Q: What does PBE0-D3(BJ)//ωB97X-D3(BJ) give for the gas-phase dissociative ionization e⁻ + ZnMe(dmp) → Zn(dmp) + CH3⁺ + 2 e⁻ (dmp: 3-dimethylaminopropyl) (remark: not checked against measurements)?
A: The 0 K thermochemical threshold energy is 13.06 eV.

Q: What does PBE0-D3(BJ)//ωB97X-D3(BJ) give for the dissociative ionization channel Mn(allyl)(g) + e⁻ → Mn(g) + allyl⁺(g) + 2 e⁻ (remark: not checked against measurements)?
A: The 0 K thermochemical threshold energy is 9.47 eV.